{"formula": "4H-silicon carbide", "case": "Cl–P defect pair (ClC–PC), 4H polytype, charge 0, on the C site with 4 Si at 1.88 to 1.90 Å and the C site with 4 Si at 1.89 Å", "xc": "r²SCAN", "remark": "such values missed their lab check; the frozen core may make Si's shifts 10 to 20% too large", "initial-state Si 2p core-level shift ΔEB with respect to the perfect crystal for the atom at 1.8 Å from the defect centre [eV]": -0.77, "initial-state Si 2p core-level binding-energy shift relative to the perfect crystal (single atom 2.6 Å from the defect center, lower value of the 2 inequivalent sites at that distance) [eV]": -0.51, "mean Si 2p BE shift vs. defect-free bulk in the initial-state approximation (2 atoms 2.6 Å from the defect centre, higher-valued of 2 groups at this distance) [eV]": 0.07, "initial-state Si 2p core-level binding-energy shift relative to the perfect crystal, averaged over 2 atoms 3.3 Å from the defect center [eV]": 0.96, "initial-state Si 2p core-level shift ΔEB with respect to the perfect crystal for the atom at 3.5 Å from the defect centre [eV]": 0.03}